DFT results

[DFT (PBEsol)] Ag2Cs2GeO6Si (C2, #5): frequency of the lowest Γ-point optical mode (negative values denote imaginary frequencies) = 30.00 1/cm
[PET-MAD-S 1.6 (machine-learned potential)] As2B3Ga2N3 (Cm, #8): frequency of the lowest Γ-point optical mode (negative values denote imaginary frequencies) = -262.4 1/cm
[SevenNet-l3i5 (machine-learned potential)] ordered Ge0.25Si0.75O2 (C2, #5), at 16 GPa: frequency of the lowest Γ-point optical mode (negative values denote imaginary frequencies) = 79.50 1/cm
[DFT (PBE)] fluorite-type SrCl2 (Fm-3m): frequency of the lowest Γ-point optical mode (negative values denote imaginary frequencies) = 127.2 1/cm, average ε∞ = 2.884, static refractive index n(0) averaged over directions = 1.698, refractive index difference ne − no = 0.000; vs expt.: electronic permittivity = 2.72 (fluorite, low temperature), refractive index = 1.65 (at 589 nm)
[r2SCAN meta-GGA] bromargyrite (silver monobromide), +1% biaxial strain in (111), no Poisson relaxation: frequency of the lowest Γ-point optical mode (negative values denote imaginary frequencies) = 74.71 1/cm
[DFT (PBE)] Ru2FeBi (Fm-3m): frequency of the lowest Γ-point optical mode (negative values denote imaginary frequencies) = 155.8 1/cm
[PET-MAD-S 1.6+D3(BJ) (machine-learned potential)] In3GaSe3S (P3m1), -1.5% biaxial strain in the (0001) plane: frequency of the lowest Γ-point optical mode (negative values denote imaginary frequencies) = 19.11 1/cm
[SevenNet-l3i5 (machine-learned potential)] GeOP2Si (Cc, #9): frequency of the lowest Γ-point optical mode (negative values denote imaginary frequencies) = 84.07 1/cm
[DFT (PBE)] C2HfNb (P4/mmm, #123), biaxially strained by +1.6% in the (100) plane: frequency of the lowest Γ-point optical mode (negative values denote imaginary frequencies) = 176.1 1/cm
[PET-OMat-S (machine-learned potential)] Ni2PtSi4Ti (Pm, #6): frequency of the lowest Γ-point optical mode (negative values denote imaginary frequencies) = 71.37 1/cm
[GFN1-xTB (tight binding)] GeSi3 (R3m): frequency of the lowest Γ-point optical mode (negative values denote imaginary frequencies) = 79.61 1/cm
[DFT (PBEsol)] rock-salt TaC (Fm-3m), -1.5% uniaxial strain along [001]: frequency of the lowest Γ-point optical mode (negative values denote imaginary frequencies) = 553.2 1/cm
[DFT (PBEsol)] rock-salt lanthanum monoarsenide, +0.5% uniaxial deformation along [110]: frequency of the lowest Γ-point optical mode (negative values denote imaginary frequencies) = 127.5 1/cm
[PET-OMAD-S (machine-learned potential)] Ge2Si2TaW (Cm, #8): frequency of the lowest Γ-point optical mode (negative values denote imaginary frequencies) = 131.8 1/cm
[rigid-ion Morse (force field)] Ba2O3Sr (P-3m1, #164): frequency of the lowest Γ-point optical mode (negative values denote imaginary frequencies) = 80.53 1/cm
[DFT (PBEsol)] 4H-zinc monosulfide (P6_3mc, #186), -2.25% biaxial strain in (0001), no Poisson relaxation: frequency of the lowest Γ-point optical mode (negative values denote imaginary frequencies) = 49.30 1/cm
[DFT (PBEsol)] Na3AsS4 (I-43m): frequency of the lowest Γ-point optical mode (negative values denote imaginary frequencies) = 78.49 1/cm, average ε∞ = 4.820, static refractive index n(0) averaged over directions = 2.195, refractive index difference ne − no = 0.000
[GFN1-xTB (tight binding)] zinc-blende gallium monoarsenide (F-43m, #216), biaxially strained by -2% in the (110) plane: frequency of the lowest Γ-point optical mode (negative values denote imaginary frequencies) = 216.6 1/cm
[PBE+D3] GaGeSn2 (Cm, #8): frequency of the lowest Γ-point optical mode (negative values denote imaginary frequencies) = 53.04 1/cm
[DFT (PBEsol)] wurtzite indium mononitride (P6_3mc, #186), -0.75% uniaxial deformation along [1-100]: frequency of the lowest Γ-point optical mode (negative values denote imaginary frequencies) = 82.90 1/cm
[DFT-LDA] AlBP2 (P-6m2, #187): frequency of the lowest Γ-point optical mode (negative values denote imaginary frequencies) = -270.3 1/cm
[DFT (PBEsol)] K2SbNbO6 (Pm) (remark: doubtful: it relaxed to a cell whose proportions differ from the given one's by over 8%): frequency of the lowest Γ-point optical mode (negative values denote imaginary frequencies) = 111.9 1/cm, average ε∞ = 5.144, static refractive index n(0) averaged over directions = 2.268
[PBEsol+SOC] ordered CdS0.5Se0.5 (P4/mmm, #123), +0.8% uniaxial deformation along [001]: frequency of the lowest Γ-point optical mode (negative values denote imaginary frequencies) = 42.27 1/cm
[DFT (PBEsol)] Al4AsPSb2 (Cm, #8), biaxially strained by -1% in the (100) plane: frequency of the lowest Γ-point optical mode (negative values denote imaginary frequencies) = 49.07 1/cm
[PET-OMat-S (machine-learned potential)] Cu4ErPt (F-43m, #216): frequency of the lowest Γ-point optical mode (negative values denote imaginary frequencies) = 79.18 1/cm
[BLYP] pyrite ferrous disulfide (Pa-3, #205): frequency of the lowest Γ-point optical mode (negative values denote imaginary frequencies) = 203.2 1/cm
[PET-OMat-S (machine-learned potential)] Y2Ni8GaAl (Cmmm): frequency of the lowest Γ-point optical mode (negative values denote imaginary frequencies) = 95.09 1/cm
[SevenNet-l3i5+D3(BJ) (machine-learned potential)] MgO4Sn3 (Cm, #8), +1.2% uniaxial deformation along [001] (remark: doubtful: it relaxed to a cell whose proportions differ from the given one's by over 8%): frequency of the lowest Γ-point optical mode (negative values denote imaginary frequencies) = -61.21 1/cm
[DFT (PBE)] rhombohedral potassium metaniobate (R3m, #160): frequency of the lowest Γ-point optical mode (negative values denote imaginary frequencies) = 173.8 1/cm, average ε∞ = 5.121, static refractive index n(0) averaged over directions = 2.263, refractive index difference ne − no = -0.124; vs expt.: KNbO3 (Amm2): electronic permittivity = 4.5 (single crystal, at 1060 nm, square of refractive index at 1.06 um), refractive index = 2.3; KNbO3 (orthorhombic, Amm2): size of the birefringence = 0.1789 (single crystal, at 532 nm)
[PBEsol+D3(BJ)] Na2LiF3 (P-3m1): frequency of the lowest Γ-point optical mode (negative values denote imaginary frequencies) = 152.2 1/cm
[GFN1-xTB (tight binding)] ordered InP0.4As0.6 (Imm2, #44), biaxially strained by +2% in the (010) plane: frequency of the lowest Γ-point optical mode (negative values denote imaginary frequencies) = 24.87 1/cm
[MACE-MPA-0 (machine-learned potential)] LiBi (P4/mmm), +1.6% uniaxial strain along [100]: frequency of the lowest Γ-point optical mode (negative values denote imaginary frequencies) = 160.6 1/cm